First-principles data

Within DFT-HSE06, the (010) surface plane of cupric molybdate-III in P-1, #2 (9.7 Å film) (remark: not the ground state) is found to have an ionization potential of 8.23 eV.